Calculations on SiClI on the Si/Ti-terminated C54 TiSi₂(131) surface (a < b < c setting) with optB88-vdW//rev-vdW-DF2 (remark: the same calculation in rev-vdW-DF2 missed its lab check) yield a formation energy with HCl(g), SiH₄(g), HI(g) and H₂(g) as reference species of -3.84 eV.

With r2SCAN+rVV10, we obtain for one HCl molecule in hydrogenated amorphous silicon carbonitride (a-SiCN:H, 39 at.% H, Si₃₆N₂₂C₂₈H₅₄ cell) (at one cell's bottleneck, centred 1.8 Å from the nearest atom of the undisturbed glass, closest contact H to H 1.83 Å, at the transition state) (remark: the glass is a bond-switching model; for the intact gas, which may also react with the glass; what the saddle joins is unconfirmed; the top is approximate, as no saddle converged) a net Bader charge on the molecule of -0.03 e, an intramolecular bond length of 1.297 angstrom, a maximum atomic displacement of the glass of 1.34 angstrom and a glass deformation energy E_def of 0.30 eV.

With DFT (r2SCAN), we obtain for wurtzite Ga₀.₇₅Sc₀.₂₅N alloyed with Lu at 8.33% of the cation sites (stress-free, one quasi-random Ga32Sc12Lu4N48 cell, lowest unconstrained path found for polarization reversal in 48 formula units) (remark: not checked against measurements) an energy barrier to polarisation reversal, ΔE_b of 78.0 meV per formula unit.

With PBEsol on r2SCAN+rVV10 geometries, we obtain for a free-standing (001) film of 6 cation layers cut from tetragonal (P42/nmc) Hf0.5Zr0.5O2 (indexed on a 3.6 × 3.6 × 5.2 Å cell, Hf and Zr in alternate planes, with 2 × (O replaced by NH) on each face per 26 Å² cell) (remark: not checked against measurements) an energy of the parent bulk crystal relative to the bulk monoclinic (P21/c) phase of 106.7 meV per cation.